{"formula": "hexagonal AlCr2TiC2", "sg": "P63/mmc", "xc": "optB88-vdW", "net spin moment [μ_B/atom]": 0.22}
{"formula": "cubic SmNaK2Cl6", "sg": "Fm-3m", "xc": "r²SCAN", "net spin moment [μ_B/atom]": 0.50}
{"formula": "VHfTaTe6", "sg": "R3", "xc": "r2SCAN+D3(BJ)", "net spin moment [μ_B/atom]": 0.24}
{"formula": "orthorhombic CuMnBa4Si6", "sg": "Fmm2", "xc": "LDA", "remark": "not the ground state", "net spin moment [μ_B/atom]": 0.29}